{"formula": "orthorhombic CuAgO", "sg": "Cmme", "xc": "PBE", "cell volume per atom [Å3/atom]": 15.8}